Calculations on ordered ZrSb0.5P0.5 (P63/mmc) with r²SCAN yield a formation energy of -1.30 eV per atom.
Calculations on Ag2AlGaSTe3 (P1) with r²SCAN yield a formation energy of -0.46 eV per atom.
With TPSS, we obtain for NbVO4 (Cmcm) (remark: doubtful: it includes the strain energy of another functional's geometry) a formation energy of -2.41 eV per atom.
With TM, we obtain for Ta2Nb2As7P (P1) (remark: doubtful: it includes the strain energy of another functional's geometry) a formation energy of -0.62 eV per atom.
With vdW-DF2, we obtain for Sc3Ru3Ge2Si (P-62m) (remark: doubtful: it includes the strain energy of another functional's geometry) a formation energy of -0.70 eV per atom.
Calculations on Ba6GaSb2 (P-62m) with GGA-PBEsol yield a formation energy of -0.68 eV per atom.
Calculations on Pb2GeO4 (Pmc21) with r²SCAN yield a formation energy of -1.19 eV per atom.
With HSE, we obtain for Ni2BiSbP2 (P21) (remark: doubtful: it includes the strain energy of another functional's geometry) a formation energy of -0.19 eV per atom.
With HSE, we obtain for Mg2V2O7 (C2/m) a formation energy of -2.63 eV per atom. When Mg2V2O7 (triclinic, P-1) is measured, the formation enthalpy is -2835.9 kJ/mol (298 K).
With HSE, we obtain for Ca3Hg2As4 (C2/m) a formation energy of -0.79 eV per atom.
With r2SCAN+SOC, we obtain for Sr2P (Fd-3m) (remark: doubtful: it includes the strain energy of another functional's geometry) a formation energy of -1.04 eV per atom.
With r2SCAN+SOC, we obtain for Nb5Mo4Al (P4/mmm) (remark: doubtful: it includes the strain energy of another functional's geometry) a formation energy of -0.16 eV per atom.
Calculations on Mg8PdAu2 (Immm) with GGA-PBEsol yield a formation energy of -0.41 eV per atom.
With r2SCAN+SOC, we obtain for Mg2ScPd2 (P-3m1) (remark: doubtful: it includes the strain energy of another functional's geometry) a formation energy of -0.62 eV per atom.
With HSE, we obtain for ScZnSn (Pnma) (remark: doubtful: it includes the strain energy of another functional's geometry) a formation energy of -0.47 eV per atom.
With r2SCAN+D4, we obtain for a 2D sheet of stage-2 LiC12 (1-layer slab) (remark: doubtful: it includes the strain energy of another functional's geometry) a formation energy of -0.07 eV per atom.
With DFT-LDA, we obtain for Mg4Pd6BiSb (C2/m) (remark: doubtful: it includes the strain energy of another functional's geometry) a formation energy of -0.59 eV per atom.
Calculations on PdNi2AuIn6 (Pm) with PET-OMat-S (machine-learned potential) yield a formation energy of -0.21 eV per atom.
With MACE-MPA-0 (machine-learned potential), we obtain for V3Mo2Cr4 (P-3m1) a formation energy of -0.04 eV per atom.
With GGA-PBEsol, we obtain for Ni2PtI9 (P3) a formation energy of -0.23 eV per atom.
Calculations on Ir4P3N5 (P1) with AM05 (remark: doubtful: it includes the strain energy of another functional's geometry) yield a formation energy of -0.02 eV per atom.
With GGA-PBEsol, we obtain for LaIrO5 (C2/c) (remark: doubtful) a formation energy of -1.58 eV per atom.
With SevenNet-l3i5 (machine-learned potential), we obtain for RbBe2F5 (C2) a formation energy of -3.25 eV per atom.
With GGA-PBEsol, we obtain for CaMgGa2 (Fm-3m) a formation energy of -0.34 eV per atom.
Calculations on AsP3 (Cm) with PET-MAD-S 1.6 (machine-learned potential) (remark: doubtful: it includes the strain energy of another functional's geometry) yield a formation energy of 0.06 eV per atom.
Calculations on IrSn4 (P4/nbm) with SCAN+rVV10 (remark: doubtful: it includes the strain energy of another functional's geometry) yield a formation energy of -0.18 eV per atom.
With HSE06+D3(BJ), we obtain for InSb2Te4 (R-3m) (remark: doubtful: it includes the strain energy of another functional's geometry) a formation energy of -0.16 eV per atom.
Calculations on FePd2Au (P4/mmm) with r²SCAN (remark: doubtful: it relaxed to a cell whose proportions differ from the given one's by over 8%) yield a formation energy of -0.17 eV per atom.
With rMS-RPBEl, we obtain for TiB (Cmcm) (remark: doubtful: it includes the strain energy of another functional's geometry) a formation energy of -0.85 eV per atom. Measurements on TiB (Pnma) find a formation enthalpy of -160.25 kJ/mol (298 K).
Calculations on Cu10AlZn3Ga2 (Amm2) with PET-OMAD-S (machine-learned potential) yield a formation energy of -0.13 eV per atom.
With r²SCAN, we obtain for BiSb2As5Te6 (Pm) a formation energy of 0.00 eV per atom.
With HSE, we obtain for PdAuAg (C2) (remark: doubtful: it includes the strain energy of another functional's geometry) a formation energy of -0.14 eV per atom.